DFT results

We ran RPBE ΔSCF on r2SCAN+rVV10 geometries on a surface Ta atom (bonded to 5 N, and to O of the adsorbate; 0.5 Å below the adsorbate-free surface's top heavy atom) beside reacted SOCl2 (split into OS (on Ta) and 2 × Cl (on Ta)) on adsorbate-free cubic-phase TaN(100) with structural distortion (0.65 nm⁻² coverage) (remark: its lab check passed, but had no case like this; the thin slab distorts; the surface is metastable, as it has a lower form; the slab is probably too thin, so it may be 0.4 eV off; its calibration, in a metal, may not carry over; other products may be lower) and found that its core-level Ta 4f7/2 binding energy (from the Fermi level, calibrated to one measured line) is 23.94 eV.
When a surface Ta atom (bonded to 10 Ta, and to Cl and Si of the adsorbate; 0.1 Å above the adsorbate-free surface's top heavy atom) beside reacted Si2Cl6 (split into ClSi (on Ta), 5 × Cl (on Ta) and Si (on Ta)) on Ta(110) (clean surface) (0.81 nm⁻² coverage) is calculated with RPBE ΔSCF on r2SCAN+rVV10 geometries (remark: its lab check passed, but had no case like this; other products may be lower), the core-level Ta 4f7/2 binding energy (from the Fermi level, calibrated to one measured line) is 22.13 eV and the core-level Ta 4f7/2 binding-energy shift (relative to the substrate's own line) is 0.56 eV.